tetragonal Ga3Pt4K [#123] by r²SCAN+rVV10 → bulk modulus B0 103 GPa
orthorhombic Sc19BaAs13S7 [#47] by r²SCAN → bulk modulus B0 89 GPa
rhombohedral RuZrRhScTe2 [#160] by r²SCAN → average volume per atom 20.7 Å3/atom
monoclinic MgLiCs13Ge16 [#14] by r²SCAN → enthalpy of formation -0.32 eV atom⁻¹
orthorhombic HgAgPd4Y [#65] by r²SCAN → elastic shear modulus 40 GPa, E 109 GPa
hexagonal SnAgLa3S7(0001) surface [#173] by r²SCAN+rVV10 → surface formation energy 0.86 J/m2
Ta3O6N [Cc], (110) surface by r²SCAN+rVV10 → surface formation energy 1.39 J/m2
K2PbSi3O9 [P63/m] by r²SCAN → average volume per atom 14.3 Å3/atom
tetragonal GaNi2Si [#123] by r²SCAN → ρ 7.83 g/cm^3, atomization energy per atom 4.57 eV atom⁻¹, electronic density of states at the Fermi level N(EF) 0.237 per eV per atom
MoTeO6 [R-3] by r²SCAN → elastic shear modulus 104 GPa, E 216 GPa
orthorhombic Ti2Au2AgNaO6 [#63] by r²SCAN → magnetic moment per atom 0.00 μ_B/atom
orthorhombic CuCsS4(001) surface [#19] by r²SCAN → surface formation energy 0.15 J/m2
monoclinic HfGeO4 [#5] by r²SCAN → enthalpy of formation -2.78 eV atom⁻¹
triclinic SnCd7BeSi7As12P4 [#1] by HSEsol → enthalpy of formation -0.20 eV atom⁻¹
Ge9Te4S16 [I-4] by r²SCAN → average volume per atom 26.6 Å3/atom
rhombohedral Nb9Ti4Hf3Ge8C12 [#160] by r²SCAN → average volume per atom 13.6 Å3/atom